DFT results

Within PET-OMat-S (machine-learned potential), AgAl$_2$S$_3$I in Cm (remark: without LO-TO splitting) is found to have a highest phonon wavenumber at q = 0 (without LO–TO splitting) of 445 1/cm.